Computed values

Crystal, Space group, Functional, Lowest Γ-point phonon frequency excluding acoustic modes (imaginary reported as negative) [1/cm]
Co₄PtAl₃, No. 99, PET-OMat-S (machine-learned potential), 89.10